1. BaAg2S2 (Pnma): HSE calculated smallest valence-to-conduction band separation at the same k-point 1.38 eV, calculated E$_g$ (with SOC) 1.37 eV
2. Rb4KHg3F12 (Im-3m): r²SCAN Hg atomic magnetic moment μ(Hg) 0.12 Bohr magnetons
3. EuMgZnN$_2$ (P3m1, #156): r²SCAN magnetisation μ$_{0M}$ 1.21 T, spin polarisation P(E$_F$) 98 %
4. K$_4$ThPu$_3$Se$_8$ (R-3m, #166): r2SCAN+rVV10 plasma energy 0.32 eV, √⟨v_F²⟩ 0.40 ×10⁵ m/s, ρ·λ 236 ×10⁻¹⁶ Ω m², plasma frequency along the direction where it is lowest 0.12 eV, maximum plasma frequency 0.38 eV, resistivity × MFP along the best axis 168 ×10⁻¹⁶ Ω m²
5. Zr$_3$CoGa$_3$ (C2/m, #12): r²SCAN bulk modulus B$_0$ 122 GPa
6. Ce$_2$Pd$_3$Ge$_5$ (Ibam, #72): r²SCAN mean Bader atomic volume of cerium 21.0 Å³, mean Bader atomic volume of palladium 19.6 Å³, mean Bader atomic volume of germanium 18.2 Å³
7. Ca3Pd7Al2 (R-3m): r²SCAN (remark: metallic, and in good metals electrons carry most of the heat) bulk modulus divided by modulus of rigidity 2.46, longitudinal acoustic velocity 4.79 km/s, shear wave velocity 2.46 km/s, Debye-averaged speed of sound 2.76 km/s, Debye temperature T$_D$ 311 K, minimum phonon thermal conductivity 0.78 W/(m·K)
8. MgHf2ZrN4 (Imma): r²SCAN visible light transmission (VLT) through a 10 nm film 77 %, bandwidth of hyperbolic dispersion 0.00 eV, average imaginary part of the interband relative permittivity (800–2500 nm) 5.8
9. V$_5$W$_5$Cr$_2$ (C2/m, #12): r²SCAN mean Bader atomic volume of vanadium 10.7 Å³, mean Bader atomic volume of tungsten 18.2 Å³, mean Bader atomic volume of chromium 12.2 Å³
10. Cs$_2$NaFeH$_6$ (P-3m1, #164): r²SCAN electron occupation of the 5p subshell per cesium atom 6.0, Cs 5p-band center vs. VBM (occupied states) -9.41 eV, electron occupation of the 3d subshell per iron atom 6.8, Fe 3d-band center vs. VBM (occupied states) -1.55 eV, electron occupation of the 1s subshell per hydrogen atom 1.4, H 1s-band center vs. VBM (occupied states) -3.11 eV
11. La$_2$Ag$_3$Ga (Pmm2, #25): r²SCAN L* (CIELAB colour) 81, a* -2, yellowness (b*) 10, CIELAB chroma 11
12. EuGa2Se2S2 (Cccm): r2SCAN+rVV10 largest sphere-integrated spin magnetisation 6.89 Bohr magnetons